[r²SCAN] lithium disulfide (Li2S2) (space group P42/mnm, no. 136), (201) facet: surface energy = 0.4 J/m²
[r²SCAN] Cu2MgGeTe4 (space group I-42m, no. 121): bulk modulus = 50 GPa
[r²SCAN] Zr6RhBi2 (space group P-62m, no. 189): magnetic moment = 0.0 μB per atom
[r2SCAN+rVV10] BiCuP2Se6 (space group R-3, no. 148): formation energy = -0.2 eV per atom
[r2SCAN+rVV10] Cd2ZnTe3 (space group Cc, no. 9), (33-1) facet: surface energy = 0.4 J/m²
[r²SCAN] LuCuAs2 (space group P4/nmm): phonon-limited resistivity at 300 K along the best direction in r2SCAN = 15.66 μΩ cm
[Meep, on r2SCAN] Pd6Cu7 (space group P63/mmc, no. 194): wire-grid extinction ratio at 365 nm = 28.1 dB, wire-grid transmittance at 365 nm = 68 %
[r2SCAN, from the optical spectrum] WRe2B (space group Cmcm, no. 63): plasma energy of the free electrons = 4.33 eV